[DFT-r2SCAN] O_i near the a-ZrO2/a-Al2O3 interface, in amorphous ZrO2, 2.7 Å away from interface 1, relaxed coordination 1 × Al + 1 × O in charge state +2 and 3 × Al in charge state -2 (remark: one site in one model; shallow levels aren't counted; includes a wider rearrangement of the stack; the defect moves or rebonds away from this site; its depth differs with its charge): equilibrium charge state for EF = E_VBM of a-ZrO2 = 1 e, stable charge q with the Fermi energy at the amorphous ZrO2 conduction-band edge = -2 e